- Cs3RbCu2F9 (P-3m1, No. 164): r²SCAN electron mass (in the ab plane) 38 m_e